1. orthorhombic Si₂GeC [Ama2]: PET-OMAD-S (machine-learned potential) enthalpy of mixing ΔH_mix from the Ama2 end members SiGe and SiC -135.7 meV atom⁻¹